Calculated properties

monoclinic Ni3Al4 in C2/m by DFT-r2SCAN (remark: doubtful: it includes the strain energy of another functional's geometry) => formation enthalpy -0.4 eV/atom
chalcopyrite-type zinc silicon phosphide, (110) face, 7.6 Å thick film by HSE06@PBE => electron affinity χ 4.4 eV
orthorhombic Sc2Ta2GaAs in F222, neutral scandium-on-gallium antisite defect (Sc(Ga)), 36 atoms/cell by DFT-PBE => average outward movement of the atoms coordinating the defect site 0.065 Å, displacement d_max of the most displaced host atom 0.091 Å
rock-salt cesium chloride in Fm-3m, (110) face, 17.5 Å thick film by DFT-PBEsol => calculated smallest valence-to-conduction band gap at the same k-point 4.176 eV [measured: bulk CsCl (Pm-3m): band gap 8.3 eV]
cubic Ni2AgTe4 in Fd-3m by DFT-PBEsol => V/N 24 Å³ per atom
hexagonal MoSiC2 in P63mc, (11-20) face, 4.6 Å thick film by DFT (LDA) => mean nearest-neighbour (NN) spacing 1.848 Å, separation of the film's two opposite outermost atomic planes 3.206 Å, minimum atomic pair distance r_min 1.789 Å
ε-Ti2N in P42/mnm, (001) surface, 7.6 Å film by DFT-PBE => surface energy per unit area 2.7 J m-2
orthorhombic Lu2Se3 (lutetium(III) selenide) in Immm, (010) face, 8.3 Å thick film by DFT-PBEsol => electron affinity χ 4.0 eV
CeNiAs in P63/mmc by DFT-PBEsol (remark: doubtful) => average DOS within approximately ±0.2 eV of the Fermi level 1.672 states/eV per atom, electron spin polarization in an energy window around EF 55.06 %
monoclinic Sc3Ga2N5 in C2/m, (100) face, 4.5 Å thick film by DFT-r2SCAN (remark: doubtful: it includes the strain energy of another functional's geometry) => surface energy per unit area 3.1 J m-2
tetragonal PdPb2 in I4/mcm by DFT-PBE => lattice constant a 7.020 Å, c 5.938 Å, density ρ 11.82 g/cm³, mean nearest-neighbour (NN) spacing 3.002 Å, minimum atomic pair distance r_min 2.969 Å [measured: a = 6.849, c = 5.833 Å (CuAl2 type, X-ray diffraction)]
tetragonal CoAgAl2 in P4/mmm, (110) face, 4.0 Å thick film by DFT-PBEsol (remark: doubtful) => magnetic moment per atom 0.1 μ_B/atom
TiMoN2 in P-6m2 by DFT-PBEsol => lattice constant a 2.841 Å, c 5.528 Å, density ρ 7.386 g/cm³, mean nearest-neighbour (NN) spacing 2.137 Å, minimum atomic pair distance r_min 2.128 Å
TaMoC2 in Imm2 by DFT-r2SCAN => lattice constant a 2.967 Å, lattice parameter b 5.711 Å, c 5.173 Å
cubic Cr3Si (trichromium silicide) in Fm-3m, substitutional nickel impurity at the chromium site (Ni(Cr)) (next to 4 Cr and 4 Si), 1/24 substitution by DFT-PBEsol (remark: doubtful) => substitutional energy -0.5 eV
Hf5ZrN6 in C2/m by revPBE (remark: doubtful: it includes the strain energy of another functional's geometry) => formation enthalpy -1.8 eV/atom